Computed values

[WC] Au2Sn2Sr (P-1, triclinic): theoretical energy band gap = 0.00 eV
[PET-OMat-S (machine-learned potential)] Nb2Si2V (P4/mbm, tetragonal): E_form = -0.61 eV per atom
[MACE-MPA-0 (machine-learned potential)] kesterite copper zinc germanium sulfide, sodium atom occupying a copper lattice site (site 1 of 2), substitution level 1/10: ΔE_sub = -0.90 eV
[MVS] Ni4Pt5, (001) thin film, around 8 Å thick, {210} surface in the parent cubic setting, substitutional Ir on the outermost Ni sites: D(E) averaged from about 0.2 eV below to about 0.2 eV above EF = 1.000 states/eV per atom, spin polarisation near the Fermi level = -30.54 %, highest spin moment of any atom = 0.847 Bohr magnetons
[HSE06] Ge11Si (C2, monoclinic): theoretical widest gap in the density of states around EF = 0.800 eV, theoretical electronic gap between occupied and empty levels = 0.800 eV
[LDA] Au2PtSc4Zn (R-3m, rhombohedral), nickel atom occupying a platinum lattice site, substitution level 1/4: D(E) averaged from about 0.4 eV below to about 0.4 eV above EF = 0.794 states/eV per atom
[SevenNet-0 (machine-learned potential)] AlGaInN3 (P63mc, hexagonal), lead atom occupying an indium lattice site, substitution level 1/8: ΔE_sub = 1.77 eV
[r²SCAN] Zr2Te (C2/m): mean atomic volume = 25.2 Å³ per atom
[MACE-MPA-0 (machine-learned potential)] IrTe6V2 (C2/m, monoclinic) (remark: without LO-TO splitting): highest optical phonon frequency at Γ = 191 cm-1
[PET-MAD-S 1.6 (machine-learned potential)] CuHfTi (P4/mmm, tetragonal): mean atomic volume = 16.9 Å³ per atom
[HSE06] Al3MnSi2Zr3 (P-62m, hexagonal), (10-10) facet, thickness t = 22.7 Å: theoretical energy band gap = 0.00 eV
[r²SCAN+SOC] Ti2AlC MAX phase (P63/mmc), Pb substituting for Ti, 1 in 16: D(E) averaged from about 0.4 eV below to about 0.4 eV above EF = 0.379 states/eV per atom
[r²SCAN] Mo2NbW5 (I4/mmm, tetragonal), scandium atom occupying a niobium lattice site, substitution level 1/4: ΔE_sub = 0.90 eV
[GGA-PBEsol] AlHfNi (P-62m, hexagonal), neutral hafnium monovacancy, 27-atom supercell: D(E) averaged from about 0.4 eV below to about 0.4 eV above EF = 0.563 states/eV per atom
[GGA-PBEsol] Cs3O4Re (I-42m, tetragonal), barium atom occupying a cesium lattice site (site 1 of 2), substitution level 1/12 (remark: doubtful: two programs disagree under PBEsol): ΔE_sub = -0.07 eV
[r²SCAN+D3(BJ)] Mo2S2SeTe (C2/m, monoclinic), free-standing 2D crystal, 2 layers thick: theoretical energy band gap = 1.24 eV
[r²SCAN] La4PdPt7Ag2Ga6 (I-42m): D(E) averaged from about 0.4 eV below to about 0.4 eV above EF = 0.502 states/eV per atom
[GGA-PBEsol] Li2Nb2SSe3 (P3m1, trigonal) (remark: without LO-TO splitting): highest optical phonon frequency at Γ = 418 cm-1
[r²SCAN] CuNi5 (P-6m2, hexagonal): magnetic moment per atom = 0.60 Bohr magnetons per atom
[BEEF-vdW] CdHg4S2Se3 (Imm2), (100) surface, 4.3 Å film (remark: doubtful: it includes the strain energy of another functional's geometry): surface formation energy = 0.18 J m⁻²
[r²SCAN] AlMo3V3 (P-1, triclinic), (100) facet, thickness t = 10.2 Å: D(E) averaged from about 0.2 eV below to about 0.2 eV above EF = 0.772 states/eV per atom
[GGA-PBEsol] As3Fe2TiZr3 (Amm2, orthorhombic): bulk modulus B0 = 161 GPa
[r²SCAN+SOC] Al2AsP (P-6m2, hexagonal), sulfur atom occupying an arsenic lattice site, substitution level 1/9 (remark: doubtful: it includes the strain energy of another functional's geometry): ΔE_sub = -1.50 eV
[r²SCAN] Nb14RhTa (P4/mmm, tetragonal), neutral niobium monovacancy (site 2 of 5), 32-atom supercell: D(E) averaged from about 0.4 eV below to about 0.4 eV above EF = 0.997 states/eV per atom